First-principles data

Tl₂PbHfS₄ (space group #15), neutral hafnium antisite on the lead site, pure-element reservoirs, 32-atom supercell by GGA-PBEsol (remark: doubtful) => defect formation energy -0.6 eV
La₂Ni₃IrGe₄ (space group #99), neutral germanium antisite on the nickel site (5-fold site), pure-element reservoirs, 30-atom supercell by GGA-PBEsol => defect formation energy 0.4 eV
ZnIn₂TiO₆ (space group #146), neutral indium vacancy (site 2 of 2), pure-element reservoirs, 40-atom supercell by HSE => defect formation energy 8.3 eV
Hf₃SnN₂ (space group #194), neutral hafnium vacancy (3-fold site), pure-element reservoirs, 36-atom supercell by r²SCAN => defect formation energy 2.0 eV
Ga₅AlNP₅ (space group #6), neutral phosphorus antisite on the gallium site (site 1 of 5), pure-element reservoirs, 24-atom supercell by PBEsol+D3 (remark: doubtful: it includes the strain energy of another functional's geometry) => defect formation energy 2.3 eV
RhPd₂In₄ (space group #139), neutral indium vacancy, pure-element reservoirs, 28-atom supercell by GGA-PBEsol => defect formation energy 1.3 eV
Sc₃RuAl₂ (space group #123), neutral scandium antisite on the ruthenium site, pure-element reservoirs, 24-atom supercell by GGA-PBEsol => defect formation energy 2.3 eV
Ta₆WC₇ (space group #2), neutral carbon vacancy (site 2 of 4), pure-element reservoirs, 42-atom supercell by GGA-PBEsol (remark: doubtful: it relaxed to a cell whose proportions differ from the given one's by over 8%) => defect formation energy 0.6 eV
W₂RuPt (space group #139), neutral platinum vacancy, pure-element reservoirs, 32-atom supercell by OFR2 (remark: doubtful: it includes the strain energy of another functional's geometry) => defect formation energy 4.3 eV
Ta5Rh (space group Cmmm), neutral Ta vacancy (next to 8 Ta), 36-atom cell, Ta-rich by HSE (remark: doubtful: it includes the strain energy of another functional's geometry) => defect formation energy 2.9 eV
InAl₂BN₄ (space group #111), neutral aluminum vacancy, pure-element reservoirs, 64-atom supercell by MS-PBEl (remark: doubtful: it includes the strain energy of another functional's geometry) => defect formation energy 6.6 eV
Sn₅Ge₃Si₄ (space group #156), neutral germanium antisite on the silicon site (site 1 of 4), pure-element reservoirs, 36-atom supercell by GGA-PBEsol => defect formation energy -0.1 eV
Ti₂WCu (space group #123), neutral tungsten vacancy, pure-element reservoirs, 32-atom supercell by HSE (remark: doubtful: it includes the strain energy of another functional's geometry) => defect formation energy 2.1 eV
InGa₅N₄As₂ (space group #8), neutral nitrogen vacancy (site 2 of 4), pure-element reservoirs, 36-atom supercell by GGA-PBEsol => defect formation energy 1.9 eV
NaIn₂BiI₆ (space group #146), neutral iodine vacancy (site 1 of 2), pure-element reservoirs, 30-atom supercell by SevenNet-0 (machine-learned potential) => defect formation energy 1.4 eV
Au₂Ag₃ (space group #12), neutral gold vacancy, 30-atom supercell, Ag-rich conditions by r²SCAN => defect formation energy 0.7 eV
Mn₂Fe₉Co₅ (space group #123), neutral cobalt vacancy (site 3 of 3), pure-element reservoirs, 32-atom supercell by MACE-MPA-0 (machine-learned potential) => defect formation energy 2.0 eV
Nb₂SSeTe₂ (space group #156), neutral selenium antisite on the tellurium site (site 1 of 2), pure-element reservoirs, 24-atom supercell by DFT-LDA (remark: doubtful: it includes the strain energy of another functional's geometry) => defect formation energy -0.6 eV
Ga₂NP (space group #8), neutral lithium in an interstitial position, pure-element reservoirs, 24-atom supercell by HSE (remark: doubtful: it includes the strain energy of another functional's geometry) => defect formation energy 0.7 eV
L21 Co₂MnGa, neutral cobalt vacancy, pure-element reservoirs, 32-atom supercell by SevenNet-l3i5 (machine-learned potential) => defect formation energy 0.9 eV
InAu₂Bi (space group #6), neutral gold interstitial, pure-element reservoirs, 24-atom supercell by GGA-PBEsol => defect formation energy 0.8 eV
HfPt₄Se₁₀ (space group #164), neutral hafnium antisite on the platinum site (site 1 of 2), pure-element reservoirs, 45-atom supercell by SOGGA (remark: doubtful: it includes the strain energy of another functional's geometry) => defect formation energy -1.9 eV
LaIr₆Sn₄ (space group #187), neutral tin vacancy (9-fold site), pure-element reservoirs, 33-atom supercell by PET-OMAD-S (machine-learned potential) => defect formation energy 1.2 eV
In3Ga3WO12 (space group R3), neutral Ga vacancy, 38-atom cell, from the pure elements by GGA-PBEsol => defect formation energy 8.8 eV
Sn₆GeSi₃ (space group #160), neutral silicon vacancy (next to 3 Si and 1 Sn), pure-element reservoirs, 30-atom supercell by HSE (remark: doubtful: it includes the strain energy of another functional's geometry) => defect formation energy 2.2 eV
Mg₂AuIn (space group #123), neutral magnesium vacancy, pure-element reservoirs, 32-atom supercell by PET-OMat-S (machine-learned potential) => defect formation energy 1.1 eV
NaAcFeH₆ (space group #156), neutral sodium vacancy, pure-element reservoirs, 54-atom supercell by r²SCAN (remark: doubtful) => defect formation energy 1.7 eV
RbAgPtF6 (space group P312), neutral Ag interstitial, 27-atom cell, from the pure elements by DFT-LDA (remark: doubtful: it relaxed to a cell whose proportions differ from the given one's by over 8%) => defect formation energy 1.5 eV
Na3POS3 (space group Cmc21), neutral H interstitial, 32-atom cell, from the pure elements by SevenNet-0+D3(BJ) (machine-learned potential) => defect formation energy 0.1 eV
TeSe₅ (space group #5), neutral tellurium interstitial, 36-atom supercell, Te-rich conditions by vdW-DF-cx (remark: doubtful: it includes the strain energy of another functional's geometry) => defect formation energy 2.7 eV
TaNiGa (space group #216), neutral tantalum antisite on the gallium site, pure-element reservoirs, 24-atom supercell by GGA-PBEsol => defect formation energy 3.9 eV
In₆AlAs₂Sb₅ (space group #8), neutral indium vacancy (site 3 of 6), pure-element reservoirs, 42-atom supercell by r2SCAN+D4 => defect formation energy 2.6 eV